First-principles data

dehydrated a-SiO2 (1.4 free OH nm⁻², strained and exposed Si), reaction SnCl4 → SnCl3* + Cl*, 1.45 nm² periodic slab model; ωB97M-V//r2SCAN+rVV10 (remark: r2SCAN+rVV10 missed its lab check on barriers; an unconfirmed saddle; one patch of a glass that a learned potential made; the slab has a lower form); activation barrier relative to the adsorbed state: 0.63 eV; ΔE‡ relative to the separated reactants: -0.27 eV
mono-H-terminated Si(111), one H per top-layer Si, etch step (*Si)SiHF2 + HF(g) + H2O(g) → *SiH + H2O(g) + SiHF3(g) (HF breaking the last Si-Si back bond, with H2O as the proton's relay), in-plane supercell area: 1.15 nm2; r2SCAN+rVV10 (remark: this method missed its lab check on barriers); Ea from the adsorbed state: 1.00 eV; saddle-point energy relative to the separated reactants: 0.15 eV; Ea,rev (from the adsorbed products): 1.93 eV